- titanium zinc boride (Ti₃ZnB₄) [Pmmm, No. 47]: HSE06 density of states within about 0.2 eV of the Fermi level 0.151 states/eV per atom
- PrNiB2 [Amm2]: MS-B86bl (remark: not the ground state) density of states within about 0.2 eV of the Fermi level 0.919 states/eV per atom, mean Fermi velocity 1.560 10⁵ m/s, spin polarisation near the Fermi level 43.71 %, largest spin moment on one atom 1.914 μB
- TaZn2Sb [I-4m2]: rSCAN density of states within about 0.2 eV of the Fermi level 0.161 states/eV per atom, mean Fermi velocity 3.801 10⁵ m/s
- NbPt₃ intermetallic [Pm3̄m, No. 221]: HSE06 density of states within about 0.2 eV of the Fermi level 0.937 states/eV per atom, mean Fermi velocity 4.249 10⁵ m/s
- rubidium platinum hydride (RbPtH₂) [Cmcm, No. 63]: OFR2 (remark: doubtful: the k-mesh, or the interpolation on it, may be too coarse) density of states within about 0.2 eV of the Fermi level 0.129 states/eV per atom
- Mo3Al5 [Cmmm], on the lattice of Ta3Al5: LDA density of states within about 0.2 eV of the Fermi level 0.780 states/eV per atom
- Nb4W [I4/m], +1.5% biaxial strain in the (001) plane, other dimensions held: PBEsol density of states within about 0.2 eV of the Fermi level 1.178 states/eV per atom, energy relative to the unstrained cell 10.61 meV/atom, mean in-plane stress, positive in tension 6.310 GPa
- MgY₂Ag intermetallic [P4mm, No. 99]: HSE06 density of states within about 0.2 eV of the Fermi level 1.093 states/eV per atom, mean Fermi velocity 3.054 10⁵ m/s
- MgNi2Al [P4/mmm]: LDA density of states within about 0.2 eV of the Fermi level 0.531 states/eV per atom, mean Fermi velocity 4.894 10⁵ m/s
- Pb₂Ge₃C [Cm, No. 8]: PBEsol density of states within about 0.2 eV of the Fermi level 0.150 states/eV per atom
- scandium antimonide (ScSb) [P6₃/mmc, No. 194], at p = 1 GPa: HSE06 density of states within about 0.2 eV of the Fermi level 0.147 states/eV per atom
- WMo₂ intermetallic [P1̄, No. 2]: PBEsol density of states within about 0.2 eV of the Fermi level 0.575 states/eV per atom
- indium mercury bismuth arsenide (InHgBi₂As₂) [Pm, No. 6]: optPBE-vdW density of states within about 0.2 eV of the Fermi level 0.449 states/eV per atom
- MgCu5 [Cmmm]: r2SCAN density of states within about 0.2 eV of the Fermi level 0.296 states/eV per atom
- strontium lead copper phosphide (SrPbCu₂P₂) [P3̄m1, No. 164]: MS2 density of states within about 0.2 eV of the Fermi level 0.272 states/eV per atom
- Pd4Zn2InSn [P4/mmm]: PBEsol density of states within about 0.2 eV of the Fermi level 0.355 states/eV per atom